Formula  Functional  Remark  Result
gas-phase reaction Ru(EtCp)Et(CO)2 → RuEt(CO)2 + EtCp  ωB97M-V//PBE0-D3(BJ) in PySCF  not checked against measurements; unsure, as CCSD(T) disagrees  reaction enthalpy for bond cleavage at 298 K 368.6 kJ mol⁻¹
gas-phase reaction GaH3(C2H4) → GaH3 + C2H4  ωB97M-V//PBE0-D3(BJ)  this method missed its lab check; a ligand is only loosely held  reaction enthalpy for bond cleavage at 298 K 34.5 kJ mol⁻¹; Gibbs free energy of reaction at 298 K and 1 bar -1 kJ mol⁻¹; Gibbs free energy of reaction at 500 K and 1 bar -25 kJ mol⁻¹; Gibbs free energy of reaction at 700 K and 1 bar -48 kJ mol⁻¹